Compound; Symmetry; Case; experiment; Functional; Remark; Formation energy [eV per atom]
MgCdZn2O4; Pm; -; -; SevenNet-0+D3(BJ) (machine-learned potential); -; -1.7
CaF2; Fm-3m; -; formation enthalpy = -1219.6 kJ/mol, or -4.2134 eV/atom (fluorite, 298.15 K); DFT-r2SCAN; -; -4.2
monoclinic ordered NiGe0.5Si0.5; No. 11; -; -; PET-OMat-S (machine-learned potential); -; -0.4
tetragonal intermetallic PtNi2; No. 139; -; -; DFT (LDA); -; 0.0
orthorhombic tungsten hafnium tin sulfide W2HfSnS8; No. 25; -; -; DFT (LDA); -; -0.8
hexagonal ordered GaSe0.5S0.5; No. 187; -; -; optB88-vdW; -; -0.7
monoclinic ordered Zr0.5Ti0.5Te2; No. 10; sheet, 1 layer; -; DFT (LDA); doubtful: it includes the strain energy of another functional's geometry; -0.7
orthorhombic titanium niobium nitride Ti3NbN4; No. 65; -; -; vdW-DF-cx; doubtful: it includes the strain energy of another functional's geometry; -2.0
MgSn2ZnO4; P4/mmm; -; -; RPBE; -; -1.1
orthorhombic ordered La2S1.5Se1.5; No. 26; -; -; PBE+D3(BJ); -; -2.2
Ge3SnSi2N8; Pm; -; -; DFT-PBEsol; doubtful; -0.4
triclinic Ge6Se7S5; No. 1; -; -; PBEsol+D3(BJ); doubtful: it includes the strain energy of another functional's geometry; -0.3